Computed values

Calculations on RbCaAg2Te4 (I4mm, #107) with DFT (r2SCAN) yield a ΔH_f of -0.77 eV per atom. Calculations on ScRu2Al (Fm-3m) with DFT (r2SCAN) yield a ΔH_f of -0.60 eV per atom. Calculations on molybdenum antimonide (Im-3m, #229) with DFT (r2SCAN) yield a ΔH_f of 0.00 eV per atom. With DFT (PBEsol), we obtain for Ta2Cr2C3 (R-3m) a ΔH_f of -0.38 eV per atom. Calculations on LaMnSbO6 (Pna2_1, #33) with DFT (r2SCAN) yield a ΔH_f of -2.36 eV per atom. With r2SCAN+rVV10, we obtain for K2BaO2 (P-3m1, #164) a ΔH_f of -1.82 eV per atom. With r2SCAN+rVV10, we obtain for TlInS2-III (P63/mmc) a ΔH_f of -0.71 eV per atom. Calculations on RbAuTe (P6_3/mmc, #194) with r2SCAN+rVV10 yield a ΔH_f of -0.74 eV per atom. Calculations on TbSCl (P2_1/c, #14) with r2SCAN+rVV10 yield a ΔH_f of -2.57 eV per atom. With r2SCAN+rVV10, we obtain for Mg2Ge3O8 (C2/m, #12) a ΔH_f of -2.25 eV per atom. Calculations on TlBa2RuO6 (Fm-3m, #225) with DFT (r2SCAN) yield a ΔH_f of -1.92 eV per atom. With DFT (r2SCAN), we obtain for Mn3Pt12Ga (Im-3m, #229) a ΔH_f of -0.49 eV per atom. Calculations on K2HgSnSe4 (I-42m, #121) with hybrid DFT (HSE06) yield a ΔH_f of -0.83 eV per atom. Calculations on BaSb3 (C2/m, #12) with optB86b-vdW yield a ΔH_f of -0.59 eV per atom. With DFT (r2SCAN), we obtain for Hf2NiN (Cmcm, #63) a ΔH_f of -1.12 eV per atom. With DFT (r2SCAN), we obtain for YAl3N4 (Cm, #8) a ΔH_f of -1.44 eV per atom. Calculations on T2-phase Ta5GeB2 with DFT (r2SCAN) yield a ΔH_f of -0.66 eV per atom. Calculations on Mn2Pd5Cu (I4/mmm, #139) with DFT (r2SCAN) yield a ΔH_f of -0.35 eV per atom. Calculations on Sc3GaS (Cmcm, #63) with DFT (r2SCAN) yield a ΔH_f of -1.17 eV per atom. Calculations on ScInS3 (Cmc2_1, #36) with HSE06+D3 yield a ΔH_f of -1.42 eV per atom. Calculations on Tc5Si (C2/m, #12) with DFT (r2SCAN) yield a ΔH_f of -0.18 eV per atom. With DFT (r2SCAN), we obtain for Rb2SiAs2 (Ibam, #72) a ΔH_f of -0.58 eV per atom. Calculations on MnSn(BO3)2 (R-3) with r2SCAN+U yield a ΔH_f of -2.38 eV per atom. With r2SCAN+rVV10, we obtain for AgBiS (Pnma) a ΔH_f of -0.08 eV per atom.